When EuTe (Fm-3m) is measured, the band gap is 2.0 eV (NaCl type, 4f to 5d(t2g) conduction band). r²SCAN predicts that rock-salt europium(II) telluride has a theoretical band gap of 0.00 eV.
r2SCAN+U predicts that La2AgFeO6 [P21/c] has a largest atomic moment of 3.71 μB, a magnetisation of 0.27 T and a lead of parallel spins over the best other order of 47 meV per magnetic atom.
r²SCAN gives KTcH<sub>7</sub> (potassium technetium hydride) [I4/mmm, #139] a density of 1.80 g/cm³ and a cohesive energy of 2.72 eV/atom.
r2SCAN+rVV10 gives K<sub>3</sub>CuFe<sub>2</sub>O<sub>5</sub> (potassium copper iron oxide) [P1, #1] an energy of formation of -1.56 eV/atom.
r2SCAN+rVV10 gives K<sub>3</sub>ON<sub>3</sub> [P4/mbm, #127] an energy of formation of -0.62 eV/atom.
PBEsol+DMFT at 600 K with no U on the anions predicts that Mn<sub>2</sub>MgCa<sub>2</sub>As<sub>2</sub>O<sub>2</sub> [I4/mmm, #139] (double counting: following, kelvin: 600) has a magnetic ions' share of the states at the poorer edge of the gap by DMFT, taken as 0 if there is no gap or a wide band sets it of 28 %.
r²SCAN gives TiTaMoB6 [P-6m2] a bulk modulus of 299 GPa.
r²SCAN gives AgCuF<sub>5</sub> (silver copper fluoride) [C2/c, #15] a largest atomic moment of 1.06 μB and a magnetisation of 0.00 T.
r²SCAN gives Li<sub>2</sub>I<sub>2</sub>O<sub>8</sub> [P1, #1] a density of 3.54 g/cm³, an energy above competing phases of 63 meV/atom and a cohesive energy of 3.14 eV/atom.
r2SCAN+U gives NaCoO2 [Pna21] a net moment of 0.00 μB/atom.
r²SCAN predicts that Na<sub>3</sub>Co<sub>2</sub>S<sub>4</sub> (sodium cobalt sulfide) [Cm, #8] has a density of 2.68 g/cm³, an energy above competing phases of 80 meV/atom, a cohesive energy of 3.56 eV/atom and a states at Fermi level of 0.32 per eV per atom.
r²SCAN predicts that NaPt6TlB2 [P6/mmm] has a density of 15.63 g/cm³, an energy above competing phases of -51 meV/atom, a cohesive energy of 5.38 eV/atom and a states at Fermi level of 0.25 per eV per atom.
r2SCAN+rVV10 predicts that ordered Cs<sub>0.2</sub>K<sub>0.8</sub>Br [I4/mmm, #139] has a density of 3.01 g/cm³, an energy above competing phases of 34 meV/atom and a cohesive energy of 3.15 eV/atom.
r²SCAN predicts that the V-W compound V<sub>2</sub>W [P-3m1, #164] has a density of 11.18 g/cm³, an energy above competing phases of -8 meV/atom, a cohesive energy of 5.83 eV/atom and a states at Fermi level of 1.12 per eV per atom.
r2SCAN+rVV10 predicts that CdGaAlTe4 [I-4] has a density of 5.32 g/cm³, an energy above competing phases of 0 meV/atom and a cohesive energy of 3.09 eV/atom.
Experimentally, RuP4 (r (CdP4 type), P21/c) has a density of 4.86 g/cm³ (298 K, X-ray density). r²SCAN predicts that alpha-ruthenium tetraphosphide (non-spin-polarized) has a density of 4.82 g/cm³ and a cohesive energy of 4.48 eV/atom.
HSE gives Cs<sub>3</sub>CuAg<sub>2</sub>P<sub>2</sub> (cesium copper silver phosphide) [C2/m, #12] a theoretical band gap of 1.96 eV.
HSE predicts that Ag<sub>2</sub>Tl<sub>2</sub>TeS [Pm, #6] has a theoretical least direct gap of 1.24 eV.
r2SCAN+U gives Li<sub>2</sub>NiF<sub>5</sub> (lithium nickel fluoride) [Immm, #71] an energy of formation of -2.53 eV/atom.
r2SCAN+rVV10 gives Mg(BF4)(HF2) [Cmme] a density of 2.34 g/cm³, an energy above competing phases of 92 meV/atom and a cohesive energy of 4.71 eV/atom.
a learned potential, on a structure that the potential relaxed and DFT didn't predicts that the La-Tl compound La<sub>5</sub>Tl<sub>3</sub> [Cmmm, #65] has a volume by a learned potential, on a structure that it relaxed and DFT didn't of 31.24 Å³ per atom, a formation energy by a learned potential, on a structure that it relaxed and DFT didn't of -0.384 eV per atom and an energy above rivals by a learned potential, on a structure that it relaxed and DFT didn't of 81 meV per atom.
r2SCAN+U predicts that Mn<sub>15</sub>Ba<sub>14</sub>GeO<sub>35</sub> [F23, #196] (remark: the magnetic order is undecided) has a net moment of 0.20 μB/atom.
diffusion Monte Carlo on cohesion (with LDA's fixed nodes, against r2SCAN) predicts that Be3As2 [I-42d] has a correction by diffusion Monte Carlo to the cohesive energy of -0.29 eV per atom.
Experiment gives BaO (Fm-3m) a band gap of 4.2 eV (single crystal). r2SCAN+rVV10 predicts that B8 barium monoxide has a theoretical band gap of 2.86 eV.